Task: estimate the HSE03 result for an atomically thin sheet of Ge<sub>5</sub>SiP<sub>6</sub>.
Answer: ionization potential 5.99 eV

Q: What does PBE give for an atomically thin sheet of W<sub>2</sub>Mo<sub>2</sub>SeS<sub>3</sub>Te<sub>4</sub> (remark: doubtful)?
A: The ionization potential is 5.66 eV.

Task: estimate the PBE result for a (100) film of SrCaTi2O6 (about 8 Å thick).
Answer: ionization potential 6.07 eV

Q: What does LDA give for the (11-20) surface of GaAlN2 (R3m) (7.8 Å film)?
A: The ionization potential is 5.82 eV.